DFT results

The (10-10) surface of Rb2TiSi3O9 (space group P63/m) (slab: large) was studied in the study of adsorption in HSE06+D4 (starting from r²SCAN's structures), where its adsorption energy of O by HSE06+D4 equals 3.78 eV, its adsorption energy of H2O by HSE06+D4 equals -0.76 eV and its adsorption energy of O less that of H2O by HSE06+D4 equals 4.54 eV.